First-principles data

1. Ba2SrSO6 [Fm-3m]: DFT-r2SCAN static dielectric constant 15.4
2. SSeZn2 [I-42d], +1% isotropic strain within the (110) plane: r2SCAN+D4 calculated smallest direct gap 2.204 eV